Fe2ZnSi (P4/mmm), +4.5% uniaxial strain along [001]
functional: DFT (LDA)
DOS within ~0.2 eV of E_F: 1.012 states/eV per atom
⟨v_F⟩: 2.651 10⁵ m/s
spin polarization near E_F: -57.35 %
maximum atom-resolved spin moment: 0.688 μB
magnetocrystalline anisotropy per atom (positive favours an easy axis over an easy plane): 0.038 meV/atom
MCA energy density (+ easy axis, − easy plane): 0.549 MJ/m³